DFT results

crystal & system & method & remark & formation energy (against Ru(s), CH4(g) and H2(g)) [eV] \\
\hline
Ru(cyclo[C(CH(CH3)2)CHCHC(CH2)CHCH])(tmm) adsorbed on Ru(0001) & tmm: trimethylenemethane & RPBE//rev-vdW-DF2 & the same calculation in rev-vdW-DF2 missed its lab check & 15.63 \\